Calculated properties

* beta-Ge3N4, (0001) surface, 6.2 Å thin film: BLYP (remark: doubtful: it includes the strain energy of another functional's geometry) surface energy per unit area 1.65 J/m2
* GaAlP2 in #115, neutral Al monovacancy, 32-atom supercell, elemental reference states: DFT-PBEsol E_f 4.97 eV
* α-Pt2Si, (101) surface, 9.8 Å thin film: DFT-PBE average DOS within approximately ±0.2 eV of the Fermi level 0.281 states/eV per atom
* InAlO3 in #12: DFT (LDA) mean atomic volume 11.6 Å^3/atom
* rock-salt LaSe in Fm-3m, (001) surface, 15.3 Å film: DFT-PBE average DOS within approximately ±0.2 eV of the Fermi level 0.528 states/eV per atom
* Ag4BrCl3 in #221: GFN1-xTB (tight binding) mixing enthalpy with respect to Fm-3m AgCl and Fm-3m AgBr -0.199 meV/atom
* NaLi2N3C3O3 in #8: PBE0@PBE calculated E_gap 6.83 eV
* WGeSi in #107, (110) surface, 9.2 Å thin film: rev-vdW-DF2 (remark: doubtful: it includes the strain energy of another functional's geometry) surface energy per unit area 2.16 J/m2
* ilmenite-type CaSnO3, neutral Ca monovacancy, simulation box of 30 atoms: DFT-PBEsol mean radial shift ⟨Δr⟩ of the defect's first neighbours (negative if inward) 0.178 Å, largest displacement magnitude among host-lattice atoms 0.231 Å
* 6H-SiC, substitutional Sb on the Si site (site 1 of 3), 16.7% Sb doping: SCAN (remark: doubtful) calculated largest energy gap near the Fermi level 0.713 eV [expt.: undoped SiC (6H, P63mc): band gap = 3.02 eV]
* SnCaZn2Hf4O12 in Immm: DFT-PBEsol average nearest-neighbor distance around Ca (CN = 4) 2.256 Å
* lautite (CuAsS), (010) surface, 5.6 Å thin film: PET-OMAD-S (machine-learned potential) surface energy per unit area 0.44 J/m2
* MgAg2Cd in Fm-3m, (110) surface, 9.3 Å film: DFT-r2SCAN (remark: doubtful) average DOS within approximately ±0.2 eV of the Fermi level 0.353 states/eV per atom
* cubic antiperovskite MgCNi3, substitutional Li on the Mg site, 12.5% Li doping: DFT-PBEsol (remark: doubtful) average DOS within approximately ±0.4 eV of the Fermi level 0.665 states/eV per atom
* BeZn3S3Se in #160, (11-20) surface, 9.4 Å thin film: DFT (LDA) E_vac − E_VBM 6.01 eV
* willemite-II Si3N4 in I-43d, Bi substituting for Si, 1 in 12: PBE+D3(BJ) net spin magnetization integrated over the cell 0.959 μB, largest on-site spin moment 0.129 μB